Calculated properties

## BaSi2 [R-3m], Sr replacing Ba (Sr_Ba), 1-in-8 replacement
DFT (r2SCAN) results
density of states within about 0.4 eV of the Fermi energy: 0.274 states/eV per atom

## WRuO5 [Amm2], Se replacing O (Se_O) (next to 2 Ru and 1 W), 1-in-20 replacement
HSEsol results
remark: doubtful: the cells may differ in a second way, such as a distortion that only some of them made, so their differences needn't come from the stated change
density of states within about 0.4 eV of the Fermi energy: 0.083 states/eV per atom

## SnTiS2Se2 [Imm2], In replacing Ti (In_Ti), 1-in-6 replacement
DFT (r2SCAN) results
density of states within about 0.4 eV of the Fermi energy: 0.302 states/eV per atom

## GaTi6Si [P-6m2], neutral Ti monovacancy (V_Ti) (site 2 of 2), 24 atoms/cell
optB88-vdW results
density of states within about 0.4 eV of the Fermi energy: 1.112 states/eV per atom